Ta2O5 (Cmmm, orthorhombic), zirconium substituting for tantalum (ZrTa), 25% Zr
functional: PBEsol
remark: doubtful
net magnetic moment of the simulation cell (spin only): 0.932 μB

GeP, neutral germanium monovacancy (VGe) (site 2 of 3) in a sheet, 36-atom cell
functional: PBEsol
remark: doubtful: the moment doesn't fit the electron count, so bands are partly filled on this k-mesh
net magnetic moment of the simulation cell (spin only): 0.999 μB
highest spin moment of any atom: 0.708 μB

SnC (P6_3mc, hexagonal), neutral carbon monovacancy (VC) (site 2 of 3), 36-atom cell
functional: PBE+D3(BJ)
net magnetic moment of the simulation cell (spin only): 0.000 μB
highest spin moment of any atom: 0.000 μB

alumotantite (AlTaO4), neutral aluminum monovacancy (VAl), 48-atom cell
functional: revPBE
net magnetic moment of the simulation cell (spin only): 3 μB
highest spin moment of any atom: 0.446 μB

MoTe2, neutral molybdenum monovacancy (VMo) in a sheet, 36-atom cell
functional: LDA
remark: doubtful
net magnetic moment of the simulation cell (spin only): 0.488 μB
highest spin moment of any atom: 0.070 μB

VF2 (P4_2/mnm, tetragonal), neutral fluorine monovacancy (v_{F}), 24-atom cell
functional: PBE
net magnetic moment of the simulation cell (spin only): 24.97 μB
highest spin moment of any atom: 2.806 μB

ZrSnGeSiO8 (Pm, monoclinic), nitrogen substituting for oxygen (NO) (next to 2 Ge and 1 Sn), 6.25% N
functional: PBEsol
net magnetic moment of the simulation cell (spin only): 1 μB
highest spin moment of any atom: 0.625 μB

ordered Ga0.75Al0.25N (P-43m, cubic), neutral gallium monovacancy (VGa), 32-atom cell
functional: PBE
net magnetic moment of the simulation cell (spin only): 3 μB
highest spin moment of any atom: 0.452 μB

BiSbSeTe2 (P-1, triclinic), neutral antimony monovacancy (VSb), 30-atom cell
functional: r2SCAN+D4
remark: doubtful
net magnetic moment of the simulation cell (spin only): 0.415 μB
highest spin moment of any atom: 0.124 μB

Ba3HfTi2O9 (Pmm2, orthorhombic), neutral antisite hafnium on the barium sublattice (HfBa) (site 2 of 2), 30-atom cell
functional: PBE
net magnetic moment of the simulation cell (spin only): 2 μB
highest spin moment of any atom: 0.275 μB

β-MoSi2 (P6222), V substituting for Mo, 16.7% V
functional: r2SCAN
remark: doubtful: the moment doesn't fit the electron count, so bands are partly filled on this k-mesh
net magnetic moment of the simulation cell (spin only): 0.501 μB
highest spin moment of any atom: 0.308 μB

ordered Si2.5Ge0.5N4 (Pm, monoclinic), carbon substituting for nitrogen (CN) (site 1 of 8), 1 in 16
functional: PBE
net magnetic moment of the simulation cell (spin only): 1 μB
highest spin moment of any atom: 0.363 μB

InAlS3 (R-3), neutral In vacancy, 30-atom cell
functional: WC
net magnetic moment of the simulation cell (spin only): 3 μB
highest spin moment of any atom: 0.349 μB

ordered MgSn0.5Si0.5N2 (I-4, tetragonal), neutral magnesium monovacancy (VMg) (site 2 of 2), 32-atom cell
functional: revPBE
net magnetic moment of the simulation cell (spin only): 2 μB
highest spin moment of any atom: 0.457 μB

CdSnF6 (R-3, rhombohedral), antimony substituting for tin (SbSn), under +3% of biaxial strain in the (0001) plane, 1 in 4
functional: PBE+D3(BJ)
net magnetic moment of the simulation cell (spin only): 1 μB
highest spin moment of any atom: 0.610 μB

GaAl7As8 (P-4m2), Si substituting for Al (site 3 of 3), 1 in 14
functional: r2SCAN+rVV10
remark: doubtful
net magnetic moment of the simulation cell (spin only): 0.250 μB
highest spin moment of any atom: 0.022 μB